DFT results

crystal  symmetry  case  experimental value  theory  remark  net magnetic moment [μB/atom]
HfVO₄  Pmc2₁, orthorhombic  -  -  LAK  -  0.17
(001)-oriented cubic NiO surface  -  film 6.3 angstroms in thickness  -  PBE  not the ground state; doubtful  0.77
Cu3Au-type MnPt₃  -  -  saturation moment per atom = 1.03 μB (Cu3Au type, 77 K)  r2SCAN+rVV10  -  1.15
(010)-oriented Ti₃CrN₄ surface  C2/m, monoclinic  film 7.4 angstroms in thickness  -  r2SCAN  -  0.32
VSn₂S₆  C2/m, monoclinic  two-dimensional (2D) nanosheet, 1 layer thick  -  LDA  -  0.11
(110)-oriented CoFe surface  Pm-3m, cubic  film 4.0 angstroms in thickness  -  PBEsol  -  2.26
(001)-oriented C38-type MnAlGe surface  -  film 5.8 angstroms in thickness  -  PW91  -  0.77
Nb4CrN5  I4/mmm  (110) surface, 8.6 Å film  -  vdW-DF-cx  not the ground state  0.26
Fe₇WNi₂  Amm2, orthorhombic  -  -  WC  -  1.54
VCrF₆  R-3, rhombohedral  -  -  rSCAN  -  0.62
CoF2  P42/mnm  (001) surface, 6.4 Å film  -  PBE+U  -  1.00
Fe  -  (001) surface slab, thickness ~10 Å, Mn replacing the outermost Fe atoms  -  PBE  -  2.48
(10-10)-oriented MnFeTe₂ surface  P-3m1, trigonal  film 14.1 angstroms in thickness  -  LDA  -  1.15
AuCu5  -  (001) film, about 13 Å thick ({111} on the underlying cubic axes), with Ni for the outermost Cu  -  PBE  -  0.18
Nb₃Co₈  C2/m, monoclinic  -  -  r2SCAN  -  0.72
Co  -  (111) film, about 14 Å thick  -  PBE  -  1.65
beta-MnO₂  -  -  -  PW91  not the ground state  1.00
IrNi₂Cu  Pmmm, orthorhombic  -  -  PBE  doubtful  0.23
TiVTe₄  P2/m, monoclinic  two-dimensional (2D) nanosheet, 2-layer slab  -  LDA  -  0.15
(110)-oriented Ru₂FeSn surface  Fm-3m, cubic  film 8.7 angstroms in thickness  -  PBEsol  -  0.90
WTiV₂O₈  Pm, monoclinic  -  -  LDA  -  0.26
(001)-oriented Fe₂Co surface  Fmmm, orthorhombic  film 12.1 angstroms in thickness  -  PBE  -  2.34
MnAu2Al  Fm-3m  (110) surface, 9.0 Å film  -  PW91  -  1.05
IrCo₂Ni  -  (100) surface slab, film thickness ca. 10 Å, Miller indices {100} in the underlying tetragonal lattice, Pt substitution at the outermost Co positions  -  PBE  -  0.99